First-principles data

| formula | functional | d(Zr–H) in the adsorbate [Å] | r$_{max}$(C–C), adsorbate-internal bonds [Å] |
|---|---|---|---|
| Zr(CH3CH(CH2)CH3)Br3 adsorbed on Al-terminated D023-ZrAl3(110) | rev-vdW-DF2 | 2.21 | 1.55 |